Computed values

- Zn2AgMgBa (Imm2): r2SCAN Ba 5d PDOS at EF (states/eV/Ba atom) 1.02, Ag 4d PDOS at EF (states/eV/Ag atom) 0.031, Zn 3d PDOS at EF (states/eV/Zn atom) 0.005
- Al2CuO4 spinel: HSE06 computed band gap 2.67 eV